| formula | symmetry | experiment | method | result |
|---|---|---|---|---|
| FeMoO3 | C2/m | - | r2SCAN+U | calculated min. direct gap 1.27 eV |
| defect chalcopyrite ZnGa2Te4 | I-4 | band gap 1.35 eV (defect chalcopyrite, 298 K), band gap 1.35 eV (defect chalcopyrite, 298 K, structure uncertain) | HSE | calculated min. direct gap 1.99 eV; calculated band-gap energy (incl. SOC) 1.50 eV |
| CoPdAs | P-62m | - | PBEsol+DMFT at 600 K with a fixed double counting, paramagnetic | gap in the paramagnetic DMFT spectral function 0.0 eV; correlation-induced mass enhancement calculated with DMFT 1.39; coefficient of the T-linear electronic heat capacity per formula unit in DMFT 3.5 mJ/(mol K²); largest unscreened (instantaneous) local moment along one axis within DMFT 1.41 Bohr magnetons; largest dynamically screened local magnetic moment along a single axis in the paramagnetic phase (DMFT) 0.19 Bohr magnetons |
| La2SbO5 | P-1 | - | r2SCAN+rVV10 | formation enthalpy -3.0 eV atom⁻¹ |
| Mn2IrAl | P4/mmm | - | r²SCAN | volume 14 Å³ per atom |
| Ir3BSb | I4/mmm | - | r2SCAN+rVV10 | formation enthalpy 0.1 eV atom⁻¹ |
| Sc2ZrFe3Ge3 | Pnma | - | r²SCAN | volume 16 Å³ per atom |
| Ca2Mg3ZnP4 | P-3m1 | - | LAK | volume 21 Å³ per atom |
| Zr3P6O17F8 | P21/m | - | r2SCAN+rVV10 | crystal density 3.20 g/cm3; energy relative to competing phases 5 meV/atom; cohesion energy 5.78 eV atom⁻¹ |
| CuSc2TaN4 | Pbca | - | r²SCAN | calculated min. direct gap 1.48 eV |
| Li2AcV2O6 | P4/mmm | - | r²SCAN | formation enthalpy -2.8 eV atom⁻¹ |
| Mg2Al4ZrSiN8 | Pm | - | r²SCAN | modulus of elasticity in shear 114 GPa; tensile modulus 286 GPa |
| Cu2Zn | Fm-3m | Cu2Zn (phase not stated): Young's modulus 99.665 GPa (transverse vibrations) | r²SCAN | modulus of elasticity in shear 50 GPa; tensile modulus 135 GPa |
| TiFe2GaC2 | P6_3/mmc | - | r²SCAN | maximum local magnetic moment 1.44 Bohr magnetons; magnetization 0.00 T; magnitude of the spin polarisation of the Fermi-level density of states 0.00 %; FM stabilisation energy against the most favourable competing order -102.8 meV per magnetic atom |
| SrLaMo | P4/nmm | - | r²SCAN | crystal density 4.82 g/cm3; energy relative to competing phases 138 meV/atom; cohesion energy 3.65 eV atom⁻¹; density of states at the Fermi energy 0.94 per eV per atom |
| CrRuAl3 | P3m1 | - | r²SCAN | formation enthalpy -0.3 eV atom⁻¹ |
| Fr5BiH2 | Ibam | - | r2SCAN+rVV10 | formation enthalpy -0.3 eV atom⁻¹ |
| Cu3ZrO4 | Pm-3m | - | r²SCAN | calculated energy band gap 0.0 eV |
| CaV4CoInSi | Pmma | - | r²SCAN | formation enthalpy -0.4 eV atom⁻¹ |
| CuCoO2 | P4_2/mmc | - | r2SCAN+U | modulus of elasticity in shear 28 GPa; tensile modulus 78 GPa |
| Te2S4 | Cmc21 | - | rev-vdW-DF2 | formation enthalpy 0.0 eV atom⁻¹ |
| B-phase vanadium dioxide | - | - | r²SCAN | ΔV/V_0 on Li insertion 2.5 %; mean lithium intercalation potential 2.22 V; average binding energy of interstitial Li 2.22 eV; number of Li atoms inserted per formula unit 0.25; ΔE vs. competing phases (Li-filled host) 38 meV/atom |
| Ca2MoO4 | Pbam | - | r²SCAN | calculated energy band gap 0.5 eV |
| MgCdSb2 | R3m | - | r2SCAN+rVV10 | volume 32 Å³ per atom |